Computed values

three-coordinate oxygen vacancy neighboring lanthanum in HfO2 at a relative chemical potential Δμ(O) of −3.9 eV by VASP (PBEsol, Makov-Payne) -> vertical excitation energy of the first trapped electron to the conduction band edge 2.23 eV, U parameter of the defect centre 0.837 eV, EB 1.05 eV